Computed values

When a neutral Zr-on-Pt antisite (ZrPt) in ZrPtGa (space group #194) (supercell of 36 atoms) is calculated with r2SCAN, the mean outward shift of the defect site's first shell of neighbours is 0.029 Å and the largest shift of a host atom is 0.372 Å.

When a neutral Sc-on-Zn antisite (ScZn) in Sc3Zn2Ga (space group #123) (supercell of 24 atoms) is calculated with r2SCAN, the mean outward shift of the defect site's first shell of neighbours is 0.100 Å and the largest shift of a host atom is 0.128 Å.